| crystal | system | method | remark | result |
|---|---|---|---|---|
| CoSi2(111) (Si-terminated)/Ti(0001) CSL interface with Cl in place of Co | 0.86 nm² of interface per solute atom, supercell with 7:12 surface cells, rotation angle 10.9°, in-plane strains in Ti of -2.2% and -2.2% | r2SCAN meta-GGA | not checked against measurements; an idealized interface, with no sites tried inside the Ti; the partner has distorted; a lower, rearranged form isn't counted; may depend strongly on the coverage; the host has moments that may be an artifact; the interface was relaxed in a higher electronic state | ΔE_seg for the lowest-energy segregation site, bulk CoSi2 substitutional reference (negative = attractive) -0.44 eV |
| Ru substituted for Co in the [1-10]-tilt Σ9 (221) symmetric grain boundary of fluorite CoSi2 | Co substitutional site, 1.4 Å off the boundary plane, 1 solute/1.27 nm² | r2SCAN meta-GGA | not checked against measurements | E_seg vs. substitutional solute in bulk CoSi2 (E_seg < 0: segregation favored) -0.22 eV |
| P substituting for Si at the coincidence interface of Si-terminated CoSi2(111) with Si-terminated 3C-SiC(111) | substituting on the most compressed Si site, one solute atom per 1.10 nm², matched at 9:13 surface cells, rotated by 13.9°, SiC strained by 1.5% and 1.5% | r2SCAN meta-GGA | not checked against measurements; an idealized interface, with no sites tried inside the SiC | E_seg vs. substitutional solute in bulk CoSi2 (E_seg < 0: segregation favored) 0.14 eV |
| Mg-for-Si substitution at the Si-terminated CoSi2(111)/Ta-terminated TaN(0001) (WC-type) CSL interface | one impurity atom per 0.86 nm², near-coincidence match of 7:12 surface cells, in-plane rotation 10.9°, misfit accommodated by straining TaN -2.2% and -2.2% | RPBE | not checked against measurements; an idealized interface, with no sites tried inside the TaN | ΔE_seg for the lowest-energy segregation site, bulk CoSi2 substitutional reference (negative = attractive) -0.83 eV |
| W-for-Si substitution at the Ru(0001)/Si-terminated CoSi2(111) CSL interface | 0.86 nm² of interface per solute atom, supercell with 7:13 surface cells, rotation angle 5.2°, in-plane strains in Ru of 2% and 2% | RPBE | not checked against measurements; an idealized interface, with no sites tried inside the Ru | ΔE_seg for the lowest-energy segregation site, bulk CoSi2 substitutional reference (negative = attractive) -0.01 eV |